Calculated properties

Within r2SCAN, the (001) surface of Tl2Pd3Se4 (space group Fmmm) (12.0 Å film) is found to have an ionization energy of 4.8 eV.

Within HSE06, the Cl_S defect in a sheet of strontium dithionate (SrS2O6) (Cl doping level: 12.5%) (remark: doubtful) is found to have an electron affinity of 4.3 eV.

The neutral Ta_Ni defect in Ta3Ni2 (space group I4/mmm, #139) (25-atom host supercell) was studied in r2SCAN, where its mean outward shift of the defect site's first shell of neighbours equals 0.105 Å and its largest shift of a host atom equals 0.190 Å.

Within rev-vdW-DF2, a sheet of VTeI (space group P21/m) (2 layers) is found to have an electron affinity of 4.6 eV.

Within PBEsol+SOC, MnAuCuAl (space group F-43m, #216) is found to have a net moment of 0.9 μB/atom.

Within SOGGA, Ir2Ga (space group P2/m, #10) is found to have a density of states within about 0.4 eV of the Fermi level of 0.586 states/eV per atom.

Within HSE06, a V4Pt5Au(110) slab (space group P4/mmm, #123) (d_slab = 7.6 Å) (remark: doubtful: it includes the strain energy of another functional's geometry) is found to have a surface energy of 2.5 J/m2.

Within HSE06, a (101) surface slab of PtTe (~14 Å thick, outermost Te replaced by S) is found to have an ionization energy of 5.7 eV.

The S_N defect (site 1 of 5) in InAl5N5As (space group P3m1, #156) (site fraction 1/15) was studied in r2SCAN, where its density of states within about 0.4 eV of the Fermi level equals 0.116 states/eV per atom.

IrCo3Si2 (space group Pmc21, #26) was studied in r2SCAN, where its density of states within about 0.4 eV of the Fermi level equals 0.579 states/eV per atom, its spin polarisation near the Fermi level equals -28.81 % and its largest spin moment on one atom equals 1.279 μB.

Within WC, YLuO3 (space group Pnma, #62) is found to have a theoretical band gap of 4.3 eV.

CuBSTe (space group I212121, #24) was studied in HSE03+SOC, where its bulk modulus equals 81 GPa.